First-principles data

With vdW-DF3-opt1, we obtain for TaNiSi [F-43m] (remark: without LO-TO splitting) a highest Γ-point phonon frequency of 304 1/cm.
Calculations on HgGeS [P3m1, trigonal] (+1.2% (0001) biaxial strain) with r2SCAN+rVV10 (remark: without LO-TO splitting) yield a highest Γ-point phonon frequency of 370 1/cm.
Calculations on Zn₇Se₅Te₂ [R3m, rhombohedral] with r²SCAN (remark: without LO-TO splitting) yield a highest Γ-point phonon frequency of 240 1/cm.
Calculations on InB₄N₅ [Imm2, orthorhombic] with SevenNet-0 (machine-learned potential) (remark: without LO-TO splitting) yield a highest Γ-point phonon frequency of 1084 1/cm.
Calculations on Au2In [Cmcm] with LDA (remark: without LO-TO splitting) yield a highest Γ-point phonon frequency of 155 1/cm.
Calculations on scandium oxide (Sc₆O) [P3̄1m, trigonal] (P = 1.5 GPa) with MACE-MPA-0 (machine-learned potential) (remark: without LO-TO splitting) yield a highest Γ-point phonon frequency of 389 1/cm.
With r²SCAN, we obtain for Cd₂Pb₃S₂Te₃ [R3m, rhombohedral] (at the lattice parameters of Cd₂Hg₃S₂Te₃) (remark: without LO-TO splitting) a highest Γ-point phonon frequency of 267 1/cm.
With MACE-MPA-0 (machine-learned potential), we obtain for hafnium vanadium carbide (HfV₂C) [Cmmm, orthorhombic] (remark: without LO-TO splitting) a highest Γ-point phonon frequency of 525 1/cm.
Calculations on Co₄Cu₅ intermetallic [I4/mmm, tetragonal] with PBEsol (remark: without LO-TO splitting) yield a highest Γ-point phonon frequency of 263 1/cm.
Calculations on calcium lutetium selenide (CaLuSe₂) [R3̄m, rhombohedral] with SevenNet-l3i5 (machine-learned potential) (remark: without LO-TO splitting) yield a highest Γ-point phonon frequency of 196 1/cm.
With rVV10, we obtain for BiSbAlS₄I [Cm, monoclinic] (remark: without LO-TO splitting) a highest Γ-point phonon frequency of 356 1/cm.
With HSE06, we obtain for titanium monoselenide (TiSe) [P6₃/mmc, hexagonal] (uniaxial [0001] strain of -1%) (remark: without LO-TO splitting) a highest Γ-point phonon frequency of 285 1/cm.
Calculations on laitakarite (Bi₄Se₃) (+1% (0001) biaxial strain) with GFN1-xTB (tight binding) (remark: without LO-TO splitting) yield a highest Γ-point phonon frequency of 188 1/cm.
Calculations on La₆Cu₃Ni intermetallic [Amm2, orthorhombic] (uniaxial [010] strain of -0.5%) with PBEsol (remark: without LO-TO splitting) yield a highest Γ-point phonon frequency of 127 1/cm.
With PBEsol, we obtain for InGa₄P₃Sb₂ [R3m, rhombohedral] (-1.5% (0001) biaxial strain) (remark: without LO-TO splitting) a highest Γ-point phonon frequency of 358 1/cm.
With EAM (force field), we obtain for beta-Ti₃Au [Pm3̄n, cubic] (remark: without LO-TO splitting) a highest Γ-point phonon frequency of 371 1/cm.